Computed values

* monoclinic BaSrZrS4 (No. 11): DFT-PBEsol harmonic average of the effective mass of holes over crystal directions 1.258 m₀
* hexagonal NaBC (No. 187): DFT-r2SCAN harmonic average of the effective mass of holes over crystal directions 0.363 m₀, G_VRH 117.3 GPa, Young's modulus (Voigt–Reuss–Hill average) 276.8 GPa, stiffness matrix element C11 507.0 GPa, stiffness matrix element C12 71.67 GPa
* rhombohedral Zr2Pt2GeSn (No. 160): DFT-PBEsol harmonic average of the effective mass of holes over crystal directions 0.435 m₀, G_VRH 66.08 GPa, Young's modulus (Voigt–Reuss–Hill average) 173.2 GPa, stiffness matrix element C11 246.4 GPa, stiffness matrix element C12 108.9 GPa
* Ba2AuP (R3m): DFT-PBEsol (remark: doubtful) harmonic average of the effective mass of holes over crystal directions 1.912 m₀
* rhombohedral KBa2TlI6 (No. 146): DFT-r2SCAN harmonic average of the effective mass of holes over crystal directions 5.068 m₀
* tetragonal PtSeO4 (No. 82): TM harmonic average of the effective mass of holes over crystal directions 2.428 m₀
* tetragonal Li2GeMoN4 (No. 82): r²SCAN+rVV10 (remark: doubtful) harmonic average of the effective mass of holes over crystal directions 1.288 m₀
* tetragonal Na2CdGeSe4 (No. 121): DFT-PBEsol harmonic average of the effective mass of holes over crystal directions 0.885 m₀, G_VRH 11.91 GPa, Young's modulus (Voigt–Reuss–Hill average) 31.42 GPa, stiffness matrix element C11 38.46 GPa, stiffness matrix element C12 25.57 GPa
* trigonal SrCaNCl (No. 164): DFT (LDA) harmonic average of the effective mass of holes over crystal directions 3.468 m₀, G_VRH 40.19 GPa, Young's modulus (Voigt–Reuss–Hill average) 100.5 GPa, stiffness matrix element C11 127.1 GPa, stiffness matrix element C12 42.30 GPa
* monoclinic Na2LaBiS4 (No. 10): DFT (LDA) harmonic average of the effective mass of holes over crystal directions 0.507 m₀
* monoclinic Zn6Ta3VO16 (No. 8): r²SCAN+D3(BJ)-ATM harmonic average of the effective mass of holes over crystal directions 2.229 m₀, formation energy referenced to the Cmce phases of Zn3V2O8 and Zn3Ta2O8 -0.318 meV per atom
* trigonal Mg2Cd3HgTe6 (No. 156): mBEEF harmonic average of the effective mass of holes over crystal directions 0.204 m₀
* CuAu-ordered AgInSe2: r²SCAN+D3(BJ)-ATM (remark: doubtful: the gap is so narrow that the bands may be inverted) harmonic average of the effective mass of holes over crystal directions 0.104 m₀
* tetragonal K2LiOCl (No. 123): DFT (LDA) harmonic average of the effective mass of holes over crystal directions 1.736 m₀
* Ba3NF3 (P21/m): MS1 harmonic average of the effective mass of holes over crystal directions 2.978 m₀
* tetragonal Ba4Zr3O10 (No. 139): r²SCAN+rVV10 (remark: doubtful) harmonic average of the effective mass of holes over crystal directions 1.475 m₀